* Cs2InBiI6 [R3]: MACE-MPA-0 (machine-learned potential) (remark: doubtful) E_form -1.1 eV atom⁻¹
* Ba2MgH6 [Fm-3m], (111) surface, 13.8 Å film: HSE surface energy σ 0.3 J/m2